| crystal | case | method | remark | log10 of the forward rate coefficient in s⁻¹ at 200 °C | log10 of the forward rate coefficient in s⁻¹ at 300 °C | log10 of the forward rate coefficient in s⁻¹ at 400 °C |
|---|---|---|---|---|---|---|
| the reaction Ru(dmbd)(CO)3* → Ru(CH3C(CH)C(CH2)CH3)(CO)3* + H* on Ru(0001) precovered with 7.5 O per nm² | 1.59 nm² cell, dmbd: 2,3-dimethylbutadiene | harmonic transition-state theory on optB88-vdW//rev-vdW-DF2 | the same calculation in rev-vdW-DF2 missed its lab check on clean surfaces' barriers; an adsorbed state may be short-lived; may be too fast, as any rise to the separated fragments isn't counted | 4.0 | 5.7 | 7.0 |